{"formula": "orthorhombic Br3Cl3Ti2", "sg": "Amm2", "case": "+1.5% biaxial strain in the (010) plane", "xc": "PBEsol+DMFT", "long-time d-shell moment in the paramagnet (maximum over sites) [μ_B]": 0.566, "maximum equal-time d-shell moment [μ_B]": 1.436, "mass enhancement m*/m": 1.679}
{"formula": "Ta2O5", "sg": "Pbam", "xc": "DFT-r2SCAN", "a [Å]": 5.637, "lattice parameter b [Å]": 12.04, "c-axis lattice parameter [Å]": 3.569, "mass density [g/cc]": 6.060, "average nearest-neighbour interatomic distance [Å]": 1.863, "lab value": "Ta2O5 (phase not stated): density 7.8 g/cm³"}
{"formula": "orthorhombic C16H8Te3", "sg": "P2_12_12_1", "xc": "r2SCAN+rVV10", "remark": "doubtful", "direction-averaged hole mass mh (harmonic mean) [mₑ]": 2.455}
{"formula": "CsClF6", "sg": "R-3", "xc": "DFT-PBEsol", "strong-absorption edge at α = 10 × 10⁴ cm⁻¹ [eV]": 3.358, "reflectance R at λ = 589 nm [%]": 11.49, "real refractive index (589 nm)": 2.026, "Im(ñ) at 589 nm": 0.000}